{"formula": "Ba2ZnCu", "sg": "P4/mmm", "xc": "PBEsol", "K0 [GPa]": 26}
{"formula": "Hf2SnS4Se2", "sg": "Cm, #8", "xc": "SevenNet-0+D3(BJ) (machine-learned potential)", "K0 [GPa]": 40}